{"compound": "Ga3AlN3P", "space_group": "P3m1", "system": "V_{Al}^0, 32-atom simulation cell", "method": "PBEsol", "largest shift of a host atom [Å]": 0.444}
{"compound": "Ni3PtSi4", "space_group": "Pm", "system": "C_{i}^0, 32-atom simulation cell", "method": "r²SCAN", "largest shift of a host atom [Å]": 0.239}
{"compound": "GaAl5N6", "space_group": "Cm", "system": "Al_{i}^0, 24-atom simulation cell", "method": "PBE", "largest shift of a host atom [Å]": 1.843}
{"compound": "TaV4Mo", "space_group": "F-43m", "system": "B_{i}^0, 24-atom simulation cell", "method": "PBEsol", "largest shift of a host atom [Å]": 0.495}
{"compound": "VNiSi", "space_group": "F-43m", "system": "neutral native vanadium interstitial, 24-atom simulation cell", "method": "PBE", "largest shift of a host atom [Å]": 0.092}
{"compound": "MgHgS2", "space_group": "P-4m2", "system": "Mg_{i}^0, 32-atom simulation cell", "method": "PBE", "largest shift of a host atom [Å]": 0.627}
{"compound": "La2NiSi3", "space_group": "P-6m2", "system": "La_{i}^0, 24-atom simulation cell", "method": "LDA", "remark": "doubtful: the result may have an error that comes from the set-up or the analysis", "largest shift of a host atom [Å]": 2.208}
{"compound": "SiGe", "space_group": "R3m", "system": "neutral Si interstitial, under +0.5% of biaxial strain in the (0001) plane ({111} on the underlying cubic axes), 32-atom cell", "method": "PBEsol", "largest shift of a host atom [Å]": 0.168}
{"compound": "TiSiC2", "space_group": "R3m", "system": "neutral O interstitial, 28-atom cell", "method": "PBEsol", "largest shift of a host atom [Å]": 0.507}
{"compound": "WRuN2", "space_group": "P3m1", "system": "neutral N interstitial, 32-atom cell", "method": "PBE", "largest shift of a host atom [Å]": 0.502}
{"compound": "Mg6CdZnO8", "space_group": "P2/m", "system": "H_{i}^0, 32-atom simulation cell", "method": "r²SCAN", "largest shift of a host atom [Å]": 0.351}
{"compound": "ε-FeSi", "system": "Li_{i}^0, 32-atom simulation cell", "method": "PBE", "largest shift of a host atom [Å]": 0.349}
{"compound": "W2S3Te", "space_group": "P3m1", "system": "neutral Cu interstitial, 24-atom cell", "method": "PBE+D3(BJ)", "largest shift of a host atom [Å]": 0.295}
{"compound": "Nb8CN7", "space_group": "P-3m1", "system": "B_{i}^0, 32-atom simulation cell", "method": "PBE", "largest shift of a host atom [Å]": 0.398}
{"compound": "InGaAl2N4", "space_group": "Pm", "system": "O_{i}^0, 32-atom simulation cell", "method": "PBE", "largest shift of a host atom [Å]": 0.637}
{"compound": "alpha-Ga2O3", "system": "Li_{i}^0, 40-atom simulation cell", "method": "r²SCAN", "largest shift of a host atom [Å]": 0.273}